First-principles data

A surface Al atom (bonded to 3 N, and to I of the adsorbate; level with the adsorbate-free surface's top heavy atom) beside intact adsorbed SiH2I2 on clean (10-10)-oriented AlN surface (coverage 1.08 per nm²) was studied in r2SCAN+rVV10 (remark: at best metastable, as a reacted form is lower), where its min. Al-N bond distance equals 1.80 Å, its maximum Al–N bond length equals 1.89 Å and its aluminum–iodine bond distance to the adsorbate equals 2.66 Å.